Simulation summary

HSE06 predicts that an O vacancy near the interface of amorphous HfO2 on amorphous InGa3Zn2O8 (4.0 Å into the amorphous InGa3Zn2O8 from interface 2, at a site bonded to 1 Ga + 3 In) (remark: one site in one model; a metastable level; the glass itself may hold the carrier; the defect moves or rebonds away from this site; includes a wider rearrangement of the stack; not converged with the cell's size; this method missed its lab check; includes rebonding) has a vertical charge transition level above the VBM of amorphous InGa₃Zn₂O₈ (charge +1 → 0) of 3.44 eV, a vertical charge transition level above the VBM of amorphous InGa₃Zn₂O₈ (charge 0 → +1) of 1.50 eV and an offset ΔQ of the potential energy minima in the configuration coordinate diagram, +1/0 of 6.2 amu^½ Å.
HSE06 predicts that an O vacancy near the interface of amorphous Al2O3 on amorphous InGa3Zn2O8 (3.2 Å into the amorphous Al2O3 from interface 1, at a site bonded to 4 Al) (remark: one site in one model; one charge is only metastable; a lower structure may be missing; this method missed its lab check; includes rebonding) has a vertical charge transition level above the VBM of amorphous InGa₃Zn₂O₈ (charge +1 → +2) of 1.71 eV, an E_relax after vertical transition (+1 → +2) of 2.56 eV and an offset ΔQ of the potential energy minima in the configuration coordinate diagram, +2/+1 of 10.2 amu^½ Å.